First-principles data

crystal, space group, functional, result
cubic Zn2Ga, Fd-3m, r²SCAN, "electrons per atom (filled shells, Zn 3d) 10; band centre from the Fermi level (filled shells, Zn 3d) -8.11 eV; electrons per atom (filled shells, Ga 4s) 1.6; band centre from the Fermi level (filled shells, Ga 4s) -5.49 eV; electrons per atom (filled shells, Ga 4p) 2.6; band centre from the Fermi level (filled shells, Ga 4p) -4.03 eV"
cubic LiTaCoGa, F-43m, HSE, calculated band gap 1.57 eV
rhombohedral La2AuAl6Si4, R-3m, r²SCAN, states at the Fermi level 0.27 per eV per atom
monoclinic CsTlCrO4, P2_1/m, r2SCAN + SOC, valence spin splitting 0.00 meV; valence spin splitting coefficient α 0.00 eV Å; conduction spin splitting 0.00 meV; conduction spin splitting coefficient α 0.00 eV Å